Computed values

amorphous Si$_{3}$N$_{4}$ with surface densities of 4.3 NH$_{2}$ and 4.3 NH per nm², reaction N-H* + Ru(EtCp)(dmpd) → N-Ru(EtCp)* + Hdmpd (Ru(EtCp)(dmpd) = (2,4-dimethylpentadienyl)(ethylcyclopentadienyl)ruthenium) at a full inhibitor layer of acetic acid (bound by AcOH + NH2* → C2H3O2* + NH3; 4.3 per nm²), 1.16 nm² surface unit cell, gas-phase pressure of 10 Pa / transition-state theory on rev-vdW-DF2//r2SCAN+rVV10 (remark: not checked against measurements; its edge-sharing tetrahedra may be unusually reactive; one patch of a glass that a learned potential made; the slab has a lower form; with estimated vibrations) / Arrhenius activation energy of desorption of the gaseous product (250 °C): 0.81 eV / log10 of the rate constant of desorption of the gaseous product in s⁻¹ (250 °C): 12.2
amorphous In-Ga-Zn oxide (In:Ga:Zn = 1:1:2), O atom (bonded to 1 In, 1 Ga and 1 Zn; 3.00 Å from the defect) at an O vacancy holding one H (charge +1; as H on metal; the missing O was bonded to 2 Ga and 1 Zn; nearest metals Ga at 1.7 Å, Ga at 1.9 Å, Zn at 2.0 Å, In at 3.2 Å and Zn at 3.4 Å) / HSE06 on r2SCAN geometries (remark: such values missed their lab check; a learned potential made the glass) / quadrupole coupling C_Q of ¹⁷O: 5.41 MHz
gas-phase reaction Al(iBu)3 + H2O → Al(iBu)2(OH) + isobutane / ωB97M-V//PBE0-D3(BJ) (remark: not checked against measurements; the reactants first form a complex; the barrier from the reactants' complex may be much higher) / activation enthalpy at 298 K (one step, from separated reactants): -9.7 kJ/mol / Gibbs energy of activation at 298 K and 1 bar (one step, from separated reactants): 33 kJ/mol / Gibbs energy of activation at 500 K and 1 bar (one step, from separated reactants): 63 kJ/mol / Gibbs energy of activation at 700 K and 1 bar (one step, from separated reactants): 92 kJ/mol
wolfram (Im$\bar{3}$m, cubic), freestanding 0.73 nm thick membrane with (111) surface orientation, made, 8 monolayers / RPBE on rescaled r2SCAN geometries (remark: this method missed its lab check on elements' work functions) / work function: 4.13 eV
otherwise H-covered Si(001) with a (2×1) reconstruction, reaction SiH2Cl* + H* → SiH2* + HCl(g) (elimination from an adsorbed fragment; the group's Cl leaves with the other site's H, and its Si atom bonds to that site) at the two atoms of one dimer (Si-SiH2Cl and Si-H), 2.36 nm² slab cell / RPBE//r2SCAN+rVV10 (remark: not checked against measurements) / reaction energy (to the separated products): 1.83 eV / reaction energy (to the adsorbed products, before desorption): 1.90 eV / desorption energy of the gaseous product: -0.07 eV
the aqueous cleavage of the Al-Sb bond of Al(OH)2(H2O)-SbH2 (a cluster model of AlSb) by OH⁻, 3 further explicit waters, etchant at 1 mol/L, hydrolysis / r2SCAN-D4/SMD//B3LYP-D4 (remark: this method missed its lab check; the metal has fewer neighbors than in many solids, so may react far more easily than its film; the metal may hold too few waters; ωB97M-V's barriers on metals are below measured ones) / Gibbs energy barrier at 25 °C (largest rise from the reactants or any minimum reached first): 5.7 kJ/mol / log10 of the Eyring rate per bond in s⁻¹ (25 °C, 1 mol/L of etchant): 11.8
H/Si$_{0.5}$Ge$_{0.5}$(100)-(2×1) at a coverage of one H on each dimer atom, etch step (*Ge)2(*SiH)GeH + NF2(g) → (*Ge)2(*SiH)Ge• + NHF2(g) (NF2• taking H), periodic slab with a lateral area of 1.22 nm² / transition-state theory on RPBE//r2SCAN+rVV10 (remark: r2SCAN+rVV10 missed its lab check on barriers; one random arrangement of the alloy; semilocal DFT tends to lower or remove radicals' barriers) / log10 of the rate of crossing the barrier in s⁻¹ (from the gas at 1 Torr, per free site, 25 °C): -3.0 / log10 of the rate of crossing the barrier in s⁻¹ (from the gas at 1 Torr, per free site, 250 °C): -0.6 / log10 of the rate of crossing the barrier in s⁻¹ (from the gas at 1 Torr, per free site, 600 °C): 0.9
dissociation of adsorbed SiI$_{2}$(CH$_{3}$)$_{2}$ into adsorbed SiI(CH$_{3}$)$_{2}$ and I on Cu(111) / rev-vdW-DF2 (remark: this method missed its lab check) / activation barrier from the adsorbed reactant: 0.44 eV / energy of the transition state relative to the gas-phase reactant: -0.32 eV
4H-SiC (space group P6₃mc) with 1.56% of the Si atoms replaced by Al (7.6×10²⁰ cm⁻³), ordered array of neutral impurities on hexagonal (h) sites, 4 nearest-neighbor C, pure host's r2SCAN lattice, local symmetry 3m, spin-orbit coupling neglected / LAK on r2SCAN geometries (remark: not checked against measurements; another form is close in energy, and other methods may prefer it) / Fermi level below the valence band edge: 0.121 eV / Fermi level below the conduction band edge: 3.100 eV
gaseous FeCpCl, name: chloro(cyclopentadienyl)iron / binary-encounter-Bethe (BEB) theory on Hartree-Fock orbitals with an ωB97M-V threshold (remark: not checked against measurements; Hartree-Fock's electronic state may differ from DFT's) / electron-impact ionization rate coefficient (Maxwellian electrons, kT = 2 eV): 5.4e-16 m³/s / electron-impact ionization rate coefficient (Maxwellian electrons, kT = 3 eV): 3.9e-15 m³/s / electron-impact ionization rate coefficient (Maxwellian electrons, kT = 5 eV): 2.3e-14 m³/s / electron-impact ionization rate coefficient (Maxwellian electrons, kT = 10 eV): 1.1e-13 m³/s
Co(0001) (clean surface), reaction [C5H7O2]* + Ru(tmm)(CO)3 → [C5H7O2]Ru(tmm)(CO)2* + CO (Ru(tmm)(CO)3 = tricarbonyl(trimethylenemethane)ruthenium) at a full inhibitor layer of acetylacetone (enol) (bound by Hacac → C5H7O2* + ½ H2; 2.7 per nm²), 1.47 nm² surface unit cell, gas-phase pressure of 10 Pa / transition-state theory on optB88-vdW//r2SCAN+rVV10 (remark: not checked against measurements; an unconfirmed saddle; with estimated vibrations) / log10 of the rate constant of the reaction from the adsorbed state in s⁻¹ (250 °C): -4.5
layer-doped Pca21 ZrO$_{2}$ (Sr cation fraction 6.25%, adjacent cation planes parallel to the ab plane filled in succession, charge compensated by vacancies on 3.12% of the O sublattice), fully relaxed (zero stress), Zr$_{30}$Sr$_{2}$O$_{62}$ supercell, single ferroelectric domain, Voigt axes 1 ∥ long lattice vector and 3 ∥ P counted from fluorite / PBEsol (remark: not checked against measurements) / piezoelectric constant d31: 1.9 pm/V / piezoelectric constant d32: -7.6 pm/V / piezoelectric constant d15: -1.1 pm/V / piezoelectric constant d24: 10.2 pm/V
non-crystalline In-Ga oxide of metal composition In:Ga = 3:1, O atom (bonded to 3 In; 3.92 Å from the defect) at an O vacancy (charge +2; the missing O was bonded to 1 In and 2 Ga; nearest metals Ga at 2.1 Å, In at 2.3 Å, Ga at 2.8 Å, In at 3.4 Å and Ga at 3.4 Å) / r2SCAN (remark: not checked against measurements; a learned potential made the glass; includes a lasting rearrangement of the glass; without the cell's charged background, about 0.2 eV higher per unit of positive charge; with the core hole its sign may differ) / initial-state O 1s binding-energy shift (relative to its element's mean in the defect-free film): -0.09 eV / initial-state O 1s binding-energy shift (relative to the same atom without the defect): 0.12 eV
fluorinated monoclinic HfO2(-111), with 18.3 F per nm², etch step *HfF4 + HF(g) → *HfF4-F + H (on 1 O) (HF splitting its H-F bond), at a site where one Hf atom starts bonded to O at 1.96, O at 1.98, O at 2.22, F at 2.01, F at 2.05, F at 2.14, F at 2.34 Å, 1.31 nm² cell / transition-state theory on RPBE//r2SCAN+rVV10 (remark: not checked against measurements; the surface is metastable, as it has a lower form) / log10 of the rate of crossing the barrier in s⁻¹ (from the gas at 1 Torr, per free site, 25 °C): -21.9 / log10 of the rate of crossing the barrier in s⁻¹ (from the gas at 1 Torr, per free site, 250 °C): -11.7 / log10 of the rate of crossing the barrier in s⁻¹ (from the gas at 1 Torr, per free site, 600 °C): -6.1
the gas-phase dissociative ionization e⁻ + ZrOI → ZrI⁺ + O + 2 e⁻ / B2GP-PLYP-D3(BJ)//ωB97X-D3(BJ) (remark: not checked against measurements) / thermochemical threshold energy at 0 K: 14.37 eV
Ta$_{2}$N (amorphous), quenched from the melt, no thermal motion / LDA + Kubo-Greenwood on PBEsol geometries (remark: the same calculation in r2SCAN missed its lab check on glasses; a learned potential made the glass) / residual resistivity: 198 μΩ cm